{"compound": "ordered Hf0.5Zr0.5O2", "space_group": "Pc", "system": "fluorine–yttrium complex (F_O–Y_Hf), polar orthorhombic phase, Hf and Zr in alternate (001) planes, charge +1, spin 1/2, on the O site with 2 Hf and 1 Zr at a mean 2.11 Å, about C1 symmetry, nucleus: Y with 1 F at 2.20 Å and 6 O at 2.20 to 2.35 Å, part of the defect, 2.35 Å from the atom with the most spin", "method": "DD-PBE0 on HSE06 geometries", "remark": "a lower, rearranged state exists; the isotropic part lacks core polarization", "isotropic HFCC of ⁸⁹Y [MHz]": 1.16, "axial component b of the ⁸⁹Y hyperfine tensor (where A∥ = a + 2b) [MHz]": -0.60}
{"compound": "bixbyite yttrium oxide", "system": "hafnium replacing yttrium (Hf_Y), charge 0, spin 1/2, on the Y site with 6 O at a mean 2.28 Å, about C1 symmetry, nucleus: Y with 6 O at 2.24 to 2.38 Å, 3.81 Å from the atom with the most spin", "method": "hybrid DFT (HSE06)", "remark": "hardly checked against measurements for such a metal; the orbital term is left out, and may be large; the isotropic part lacks core polarization", "isotropic HFCC of ⁸⁹Y [MHz]": -21.9, "axial component b of the ⁸⁹Y hyperfine tensor (where A∥ = a + 2b) [MHz]": -2.64}
{"compound": "α-alumina", "space_group": "R-3c", "system": "yttrium–yttrium complex (Y_Al–Y_Al), charge +2, spin 1, about C1 symmetry, nucleus: Y with 9 O at 2.04 to 2.91 Å, part of the defect, 6.14 Å from the atom with the most spin", "method": "PBEsol on HSE06 geometries", "remark": "the isotropic part lacks core polarization", "isotropic HFCC of ⁸⁹Y [MHz]": 1.32, "axial component b of the ⁸⁹Y hyperfine tensor (where A∥ = a + 2b) [MHz]": -0.71}
{"compound": "monoclinic hafnium oxide", "system": "yttrium–zirconium complex (Y_Hf–Zr_Hf), charge 0, spin 1/2, about C1 symmetry, nucleus: Y with 7 O at 2.16 to 2.37 Å, part of the defect, 2.37 Å from the atom with the most spin", "method": "hybrid DFT (HSE06)", "remark": "the isotropic part lacks core polarization", "isotropic HFCC of ⁸⁹Y [MHz]": 2.79, "axial component b of the ⁸⁹Y hyperfine tensor (where A∥ = a + 2b) [MHz]": -0.14}